DFT results

Formula & Symmetry & Case & Theory & Calculated band gap [eV] & measured \\
\hline
beta-Ga2Se3 & Cc & +4.5% biaxial strain in the (010) plane, other dimensions held & DD-RSH-CAM & 2.20 & unstrained Ga2Se3 (β, Cc): band gap = 1.98 eV (300 K, electrical) \\